Q: What does DFT-LDA give for monoclinic CuHgAlSe3 (copper mercury aluminum selenide) [#8] (remark: doubtful: it includes the strain energy of another functional's geometry)?
A: The heat of formation is -0.5 eV per atom.

Q: What does DFT (PBEsol) give for cubic GdSn intermetallic [#221]?
A: The cell volume per atom is 27 Å³/atom.

Q: What does SOGGA give for monoclinic NiPd7B4 (nickel palladium boride) [#8] (-2.4% uniaxial strain along [001])?
A: The density of electronic states g(E) within roughly 0.4 eV on either side of the Fermi level is 0.294 states/eV per atom.

Q: What does AM05 give for tetragonal LaCoNb2O7Br [#123] (+1.5% biaxial strain in the (001) plane, other dimensions held)?
A: The magnetization M is 0.3 Bohr magnetons per atom.

Q: What does PET-OMAD-S (machine-learned potential) give for Ti10PdPt [C2/m]?
A: The cell volume per atom is 16 Å³/atom.

Task: estimate the SevenNet-0 (machine-learned potential) result for orthorhombic copper(I) dicyanamide [#62] (+1% biaxial strain in the (001) plane) (remark: doubtful: it relaxed to a cell whose proportions differ from the given one's by over 8%).
Answer: cell volume per atom 17 Å³/atom

Task: estimate the HSE06 hybrid DFT result for rhombohedral Rb3SbF6 [#146] (+2% biaxial strain in the (0001) plane, other dimensions held) (remark: doubtful).
Answer: harmonic average of the effective mass of holes over crystal directions 6.828 m0

Q: What does DD-RSH-CAM give for triclinic C20H14N2 [#2] (at 1 GPa)?
A: The calculated minimum direct band gap is 3.904 eV.

Task: estimate the HSE06+D3(BJ) result for Zr2S3Se [Fmm2].
Answer: heat of formation -1.5 eV per atom

Task: estimate the DFT (PBEsol) result for cubic ZrRuCoAl intermetallic [#216] (remark: without LO-TO splitting).
Answer: highest Γ-point phonon frequency 299 cm^-1

Task: estimate the r2SCAN meta-GGA result for tetragonal CrRh2Pb intermetallic [#139] (-1% biaxial strain in the (001) plane).
Answer: lattice parameter along the a axis 4.125 angstrom, cell parameter along the c axis 7.430 angstrom, ρ_calc 12.21 g/cm3, average nearest-neighbour interatomic distance 2.776 angstrom, shortest Cr–neighbor distance in the first coordination shell 2.776 angstrom and d_max from Cr to its first coordination shell 2.917 angstrom

Task: estimate the r2SCAN meta-GGA result for tetragonal Mg3Cu4Sn intermetallic [#139].
Answer: ρ_calc 5.985 g/cm3, average nearest-neighbour interatomic distance 2.705 angstrom and mean distance between the tin site and the 8 closest atoms 2.745 angstrom

Q: What does LAK give for trigonal NiAg2CuIn2 intermetallic [#156]?
A: The density of electronic states g(E) within roughly 0.2 eV on either side of the Fermi level is 0.306 states/eV per atom.

Task: estimate the BEEF-vdW result for rhombohedral Sc2SeTe2 [#160].
Answer: electron band mass 0.56 m0

Task: estimate the SevenNet-0 (machine-learned potential) result for Heusler Ni2CuSn (remark: without LO-TO splitting).
Answer: highest Γ-point phonon frequency 184 cm^-1

Task: estimate the HSE06+D3 result for rhombohedral Zn2In2S5 (zinc indium sulfide) [#160] (-2.25% biaxial strain in the (11-20) plane, other dimensions held).
Answer: calculated minimum direct band gap 1.314 eV, strain energy 10.20 meV per atom and direction-averaged in-plane stress σip (positive for tension) -3.500 GPa
In the lab, unstrained Zn2In2S5 (IIIa, R3m) shows a band gap of 2.65 eV (77 K, direct, E perpendicular to c, reflection).

Task: estimate the MACE-MPA-0 (machine-learned potential) result for orthorhombic MgSnCSe [#38].
Answer: vt (polycrystal) 2.478 km/s and θD from the mean sound velocity 300.1 K

Task: estimate the DFT-LDA result for cubic manganese(III) oxide [#206].
Answer: magnetization M 1.4 Bohr magnetons per atom

Task: estimate the r2SCAN+D3(BJ) result for orthorhombic Ge2H6O2S [#63] (-2.25% uniaxial strain along [010], other dimensions held) (remark: doubtful).
Answer: harmonic average of the effective mass of holes over crystal directions 1.400 m0

Task: estimate the DFT-LDA result for tetragonal KSrAs (potassium strontium arsenide) [#129].
Answer: cell volume per atom 35 Å³/atom

Task: estimate the HSEsol result for trigonal Ti2Au4Cd3 intermetallic [#164].
Answer: density of electronic states g(E) within roughly 0.2 eV on either side of the Fermi level 0.443 states/eV per atom

Q: What does DFT-LDA give for Ni5FeCo4 [P4/mmm] (on the lattice of Mn5FeCo4)?
A: The magnetization M is 1.3 Bohr magnetons per atom.

Task: estimate the r2SCAN+rVV10+SOC result for rhombohedral BaSrSbCl [#160].
Answer: heat of formation -1.9 eV per atom

Q: What does HSE06 hybrid DFT give for BaLuCuCoO5 [P4mm]?
A: The largest single-site spin moment (m_max) is 3.073 μB.

Q: What does GFN1-xTB (tight binding) give for trigonal NbMo2S3Se3 [#156] (-1% uniaxial strain along [1-100]) (remark: doubtful: it relaxed to a cell whose proportions differ from the given one's by over 8%)?
A: The cell volume per atom is 18 Å³/atom.

Task: estimate the DFT (PBEsol) result for tetragonal Fe5CoPd2Ni2 intermetallic [#123] (+1% biaxial strain in the (001) plane).
Answer: lattice parameter along the a axis 2.623 angstrom, cell parameter along the c axis 17.24 angstrom, ρ_calc 9.354 g/cm3, average nearest-neighbour interatomic distance 2.506 angstrom, shortest Fe–neighbor distance in the first coordination shell 2.422 angstrom and d_max from Fe to its first coordination shell 2.647 angstrom

Task: estimate the DFT-LDA result for W2Fe3As [P63/mmc].
Answer: density of electronic states g(E) within roughly 0.4 eV on either side of the Fermi level 1.260 states/eV per atom, spin polarisation of the electronic states near the Fermi level -30.93 % and largest single-site spin moment (m_max) 0.939 μB

Task: estimate the SCAN result for FePt6Pd [P4/mmm] (remark: doubtful: it includes the strain energy of another functional's geometry).
Answer: heat of formation -0.2 eV per atom

Q: What does PET-OMAD-S (machine-learned potential) give for orthorhombic Ag2Te3 (silver telluride) [#43] (+5.4% shear strain between [001] and [100])?
A: The strain energy is 3.962 meV per atom and the stress in shear is 0.816 GPa.

Q: What does r2SCAN+D3(BJ) give for triclinic NS2 [#2] (at 4.5 GPa)?
A: The polycrystalline shear modulus in the Voigt-Reuss-Hill approximation is 27.67 GPa, the E_VRH is 71.38 GPa and the polycrystalline Poisson's ratio ν (Hill average) is 0.290.

Task: estimate the DFT (PBEsol) result for orthorhombic CoNiAgCu intermetallic [#25] (+1% uniaxial strain along [001], other dimensions held).
Answer: σ (uniaxial, tension positive) 2.445 GPa

Q: What does r2SCAN meta-GGA give for hexagonal FeCo3Ni3 intermetallic [#176] (-1.2% biaxial strain in the (0001) plane)?
A: The magnetization M is 1.4 Bohr magnetons per atom.